DFT results

## V3Co20B6 (Fm-3m)
r2SCAN results
single-axis rms displacement u_rms (V, 0 K): 0.043 Å
single-axis rms displacement u_rms (Co, 0 K): 0.037 Å
single-axis rms displacement u_rms (B, 0 K): 0.057 Å